- monoclinic In$_3$AlPAs$_3$ in Pm, #6: vdW-DF-cx calculated largest energy gap near the Fermi level 0.234 eV, calculated E$_{LUMO}$ − E$_{HOMO}$ 0.234 eV
- Ta4Nb4HfTiC10 in P2/m: MACE-MPA-0 (machine-learned potential) enthalpy of formation -0.68 eV per atom
- rhombohedral MgHfAs$_2$ in R$\bar{3}$m, #166, (11$\bar{2}$0) facet, 5.7 Å film: r2SCAN+D3(BJ) surface energy per unit area 1.60 J m⁻²
- cubic Rh$_2$CuGe in Fm$\bar{3}$m, #225, neutral Cu$_{\mathrm{Ge}}$ defect, 32-atom cell, from the pure elements: MACE-MPA-0 (machine-learned potential) energy of formation 1.58 eV
- CrFePt6 in P4/mmm, Ru substituting for Fe, 1 in 4: DFT-r2SCAN lattice parameter a 3.903 Å, unit-cell edge length c 7.813 Å, average bond length at the dopant site (12 nearest neighbors) 2.764 Å, atomic volume change ΔΩ/Ω$_0$ 0.555 %
- AlBAs2 in R3m, (11-20) surface, 7.3 Å film: HISS calculated minimum direct band gap 2.019 eV
- Pd2Te2SeS in P3m1: HISS density of states N(E) averaged over approximately E$_F$ ± 0.2 eV 0.271 states/eV per atom
- tetragonal Hf$_3$Zn$_2$In in P4/mmm, #123: optB88-vdW density of states N(E) averaged over approximately E$_F$ ± 0.4 eV 0.768 states/eV per atom
- Ba2InO3Br in P4/nmm, (100) surface, 10.6 Å film: PET-OMat-S+D3(BJ) (machine-learned potential) surface energy per unit area 0.82 J m⁻²
- rhombohedral B$_7$N$_5$P$_2$ in R3m, #160, Si$_{\mathrm{P}}$ defect (site 2 of 2), 25% Si: MS-PBEl (remark: doubtful: the result may owe much to the strain of another method's geometry) density of states N(E) averaged over approximately E$_F$ ± 0.4 eV 0.071 states/eV per atom
- Ta3W3Mo in Cm, Bi substituting for W (site 1 of 3), 1 in 12: DFT-HSE06 density of states N(E) averaged over approximately E$_F$ ± 0.4 eV 0.528 states/eV per atom
- triclinic Ti$_2$Al$_5$ in P$\bar{1}$, #2, neutral V$_{\mathrm{Al}}$ defect (site 1 of 3), 28-atom cell, Al-rich: DFT-PBEsol energy of formation 1.79 eV
- tetragonal ScSbO$_4$ in I4$_1$md, #109, Ge$_{\mathrm{Sb}}$ defect, 1 in 4: vdW-DF-cx (remark: doubtful: it includes the strain energy of another functional's geometry) substitution energy E$_{sub}$ 0.74 eV
- orthorhombic Ti$_3$MoIr$_2$ in Cmmm, #65, (1 0 0) facet, 4.4 Å film: DFT-r2SCAN density of states N(E) averaged over approximately E$_F$ ± 0.2 eV 0.907 states/eV per atom
- SnGe3S6SeTe in R3m: DFT-r2SCAN volume per atom 22.2 Å3/atom
- L21 InAu2Dy, (110) slab, 4.9-Å-thick slab: PBEsol+SOC calculated electronic band gap 0.00 eV